Computed values

When a (212)-oriented TiPt₂Zn surface (space group P4/mmm) is calculated with r2SCAN meta-GGA, the surface energy γ is 1.4 J/m2.
When AcPaC2 (space group R-3m) is calculated with r2SCAN meta-GGA, the K_0 is 122 GPa.
When a dilute Cu solute in CsNa2 (space group Fd-3m) is calculated with r2SCAN meta-GGA, the enthalpy of dissolution per Cu atom is 1.37 eV, the dissolution energy of copper at saturation is 1.37 eV, the Cu solute misfit volume ΔV is -30.6 Å^3 and the solution enthalpy difference (at saturation minus from the element) is 0.00 eV.
We ran HSE06 hybrid DFT on InGaS₂ (space group Cmc2₁) and found that its computed minimum direct energy gap is 2.18 eV and its computed band gap with SOC is 2.18 eV.
We ran DFT (PBEsol) on V₄₆PbBi (space group P4/mmm) and found that its E_form is 0.0 eV atom⁻¹.
We ran r2SCAN meta-GGA on a (114)-oriented FePd₇ surface (space group I4/mmm) and found that its surface energy γ is 1.6 J/m2.
We ran HSE06 hybrid DFT on Pb₂Hf₄O₁₁ (space group P1̄) and found that its computed minimum direct energy gap is 2.35 eV.
We ran G0W0 with spin-orbit coupling on Cs₂Se₂ (space group Pbam) and found that its computed band gap is 3.2 eV.
We ran r2SCAN meta-GGA on ZrNTe (space group R3̄m) and found that its E_form is -1.3 eV atom⁻¹.
We ran DFT (PBEsol) on RuPdBe₂ (space group Pmma) and found that its E_form is -0.4 eV atom⁻¹.
When the Va_{Ga}⁰ defect in RbGaH₃ (space group P2₁/c) (Ga-rich growth conditions) is calculated with r2SCAN meta-GGA, the E_f is 1.8 eV.
When the (310) surface of Hf4Ir2Pd2Sn2SbAs (space group C2) is calculated with r2SCAN meta-GGA (remark: may be polar), the surface energy γ is 1.9 J/m2.